amorphous InGaZnO4, O atom (of those within 4 Å) whose 1s level changes most at an O vacancy holding one H (charge -1; with two electrons trapped on metals); HSE06 ΔSCF on r²SCAN geometries (remark: not checked against measurements; a learned potential made the glass; without the cell's charged background, about 0.2 eV higher per unit of positive charge; some sites may ionize in a larger cell; some sites aren't minima in HSE06; some sites include a lasting rearrangement of the glass; most sites are probably less stable than at charge +1); core-level O 1s binding-energy shift (relative to its element's mean in the defect-free film, mean over the 5 sites where it's bonded to 2 In, 1 Ga and 1 Zn): 0.26 eV; core-level O 1s binding-energy shift (relative to its element's mean in the defect-free film, mean over the 3 sites where it's bonded to 1 In, 1 Ga and 1 Zn): -0.57 eV; core-level O 1s binding-energy shift (relative to its element's mean in the defect-free film, mean over the 5 sites where it's bonded to 1 In and 3 Zn): -0.87 eV